DFT results

SrY2S4 in Pnma was studied in r²SCAN shifted to the HSE06 gap, where its long-wavelength refractive index equals 2.32, its electronic dielectric constant equals 5.38, its index of refraction at 589 nm equals 2.44, its long-wavelength Δn equals 0.047, its birefringence at 589 nm equals 0.057 and its Abbe's number equals 15.

Within r²SCAN, Na3Cm2(BO3)3 in Amm2 is found to have an electron occupation of the 2p subshell per oxygen atom of 4.9 and an occupied O 2p band centre relative to the VBM of -3.23 eV.

Experiment gives V8C7 (P4332) a C11 of 527 GPa, a C12 of 105 GPa and a C44 of 159 GPa. V8C7 in P4_332 was studied in r²SCAN, where its single-crystal elastic constant C11 equals 539 GPa, its single-crystal elastic constant C12 equals 123 GPa and its single-crystal elastic constant C44 equals 178 GPa.

Y3Ni4Ge4 in Immm was studied in r²SCAN, where its ΔHf equals -0.77 eV atom⁻¹.

Rb3InS3 in C2/m was studied in r²SCAN+rVV10, where its average QTAIM atomic volume of Rb equals 29.6 Å^3, its average QTAIM atomic volume of In equals 19.3 Å^3 and its average QTAIM atomic volume of S equals 39.8 Å^3.

K6P6O18·3H2O in P2_1/m was studied in r²SCAN, where its nearest-neighbour H–O distance equals 0.97 Å, its nearest-neighbour P–O distance equals 1.48 Å and its nearest-neighbour K–O distance equals 2.69 Å.

Within r²SCAN, La2Ni4RhSb3 in P-4m2 is found to have a product of resistivity and electron mean free path along the least favourable axis of 30.0 ×10⁻¹⁶ Ω m².

Hf6FeSb2 in P-62m was studied in r²SCAN, where its average QTAIM atomic volume of Hf equals 17.6 Å^3, its average QTAIM atomic volume of Fe equals 20.9 Å^3 and its average QTAIM atomic volume of Sb equals 29.3 Å^3.

KYCl4 in P2/c was studied in r²SCAN+rVV10, where its electron effective mass m* equals 5.80 mₑ.

La4IrTe3 in Cmmm was studied in r²SCAN+rVV10, where its ΔHf equals -1.56 eV atom⁻¹.

Within r²SCAN, Zr3Mo in P4/mmm is found to have a width of the photon-energy range with hyperbolic dispersion of 0.00 eV and a mean imaginary part of the interband dielectric function from 800 to 2500 nm of 43.

Ti4CoNi3 in Pmma was studied in r²SCAN, where its principal EFG component Vzz at the Co site equals -1.20 ×10²¹ V/m², its η of the EFG at Co equals 0.32, its size of the Co NMR quadrupolar coupling CQ equals 12.2 MHz and its highest zero-field quadrupole resonance frequency of the Co nuclei equals 2.59 MHz.

Within r²SCAN, K3TaF8 in P63mc is found to have a B/G of 2.30, a longitudinal sound velocity vL of 3.57 km s⁻¹, a S-wave velocity VS of 1.87 km s⁻¹, an average sound velocity of 2.09 km s⁻¹, a TD of 251 K and a minimum lattice contribution to the thermal conductivity of 0.66 W/m-K.

Within HSE, CsAlP2Se3S4 in C2 is found to have a calculated E_gap of 2.95 eV.

Within r²SCAN, Ir3In7 in Im-3m is found to have an imaginary part of the interband dielectric function at 0.5 eV of 106, an imaginary part of the interband dielectric function at 0.75 eV of 52, an imaginary part of the interband dielectric function at 1 eV of 24, an imaginary part of the interband dielectric function at 1.25 eV of 13, an imaginary part of the interband dielectric function at 1.5 eV of 11 and an imaginary part of the interband dielectric function at 2 eV of 12.

Fe2P3Se in Pm was studied in r²SCAN, where its shear modulus μ equals 128 GPa, its E equals 299 GPa, its transverse contraction ratio equals 0.17, its mass density equals 5.72 g/cm^3, its hydrostatic bulk modulus equals 143 GPa and its elastic anisotropy (universal index) equals 0.98.

Within HSE, Rb2CuCl2F4 in I4/mmm is found to have a calculated lowest direct bandgap of 2.65 eV.

Within r²SCAN+U, SrVSiO5 in C2/c is found to have an electron effective mass me* along the c direction of 0.72 mₑ and a conduction-band effective mass along the bc-plane normal of 17 mₑ.

Within r²SCAN, TmNiGa4 in Cmcm is found to have a Tm 5d PDOS at EF (states/eV/Tm atom) of 0.40, a Ni 3d PDOS at EF (states/eV/Ni atom) of 0.29, a Ga 4s PDOS at EF (states/eV/Ga atom) of 0.047 and a Ga 4p PDOS at EF (states/eV/Ga atom) of 0.19.

C18H24F12N8NiP2 in P-1 was studied in r²SCAN+rVV10, where its average QTAIM atomic volume of Ni equals 14.1 Å^3, its average QTAIM atomic volume of C equals 9.5 Å^3, its average QTAIM atomic volume of P equals 2.2 Å^3, its average QTAIM atomic volume of N equals 11.0 Å^3, its average QTAIM atomic volume of H equals 5.8 Å^3 and its average QTAIM atomic volume of F equals 15.0 Å^3.

Within r²SCAN+rVV10, CsKZnCl4 in P2_1/m is found to have a ΔE_hull of 0.0 meV per atom, a cohesive energy of the solid of 3.24 eV atom⁻¹ and a mass density of 3.07 g/cm^3.

Within r²SCAN, MnCoSb in P4/nmm is found to have a D(EF) with spin-orbit interaction of 0.36 per eV per atom.

P2Se in P2_1/m was studied in r²SCAN+rVV10, where its B/G equals 1.14, its longitudinal sound velocity vL equals 4.35 km s⁻¹, its S-wave velocity VS equals 2.77 km s⁻¹, its average sound velocity equals 3.04 km s⁻¹, its TD equals 327 K and its minimum lattice contribution to the thermal conductivity equals 0.72 W/m-K.

Within r²SCAN, Ag5Al2 in P-1 is found to have a calculated E_gap of 0.00 eV.